DFT results

reaction of 1,3-cyclohexadiene (chd*) to cyclo[CH2CHCHCHCHCH]* + H* on Cl-covered Rh(111) with 6.0 Cl per nm², 1.01 nm² cell, chd: 1,3-cyclohexadiene by harmonic transition-state theory on rev-vdW-DF2 (remark: this method missed its lab check on clean surfaces' barriers; the layer rearranges into a higher form than its reference, and a lower one may exist; any barrier to entering the layer is left out; may be too fast, as any rise to the separated fragments isn't counted) → log10 of the reaction probability per collision from the gas (300 °C, if the layer doesn't block it) 0.0
3C-SiC, scandium substitutional on silicon (ScSi), 3C polytype, charge 0, spin 1/2, about C3v symmetry, nucleus: C with 4 Si at 1.88 to 1.89 Å, 2.82 Å from the atom with the most spin, mean of 3 alike by r²SCAN on HSE06 geometries (remark: in a test radical the isotropic part was over 25% off the all-electron value) → isotropic ¹³C hyperfine coupling a 14.7 MHz, axial ¹³C hyperfine coupling b (A∥ = a + 2b) 6.81 MHz
the reaction Si3H8* → SiH3SiH2SiH2* + H* on Si-terminated IrSi(011) (axes b < a < c) precovered with 8.9 Cl per nm², 1.57 nm² cell by optB88-vdW//rev-vdW-DF2 (remark: the same calculation in rev-vdW-DF2 missed its lab check on clean surfaces' barriers; the saddle has no imaginary mode on a rigid slab; any barrier to entering the layer is left out; DFT didn't follow the whole path) → energy of the transition state relative to the gas-phase reactant -0.17 eV
the reaction Ru(cymene)(tmm)* → Ru(CH2C(CH)CH2)(cymene)* + H* on Ru(0001) precovered with 5.0 O per nm², 1.59 nm² cell, cymene: p-cymene, tmm: trimethylenemethane by RPBE//rev-vdW-DF2 (remark: the barrier may be too low, as DFT didn't follow the whole path; the clean surface's value is doubtful) → energy of the transition state less that on the clean surface, both relative to the gas 1.07 eV
amorphous In-Ga-O with In:Ga = 1:5, O atom (bonded to 1 In and 2 Ga at 1.83 to 2.10 Å), defect-free, quenched sample 4 by HSE06 on r²SCAN geometries (remark: such values missed their lab check; a learned potential made the glass) → quadrupole coupling C_Q of ¹⁷O 5.92 MHz
the gas-phase dissociative electron attachment e⁻ + Cr(CO)5(CNMe) → Cr(CO)5 + CNMe⁻ (as loosely held pieces), CNMe: methyl isocyanide by r²SCAN-D4//ωB97X-D3(BJ) (remark: not checked against measurements) → thermochemical threshold energy at 0 K 2.17 eV
polar orthorhombic HfO2 (space group Pca2_1) with 12.5% of the cations replaced by Al and 6.25% by Mo, stress-free, one quasi-random Hf26Al4Mo2O64 cell by r²SCAN+rVV10 → mean Born effective charge of Al 3.44 e, mean Born effective charge of Hf 5.21 e, mean Born effective charge of Mo 6.22 e, mean Born effective charge of O -2.52 e
Aurivillius-phase SrBi2Ta2O9 (space group Cmc21), Pt on Sr's site, with the pure elements as reservoirs by rev-vdW-DF2 with HSE06 band edges (remark: not checked against measurements) → formation energy with Fermi level in mid gap 8.35 eV, most stable charge with Fermi level in mid gap 0.00 e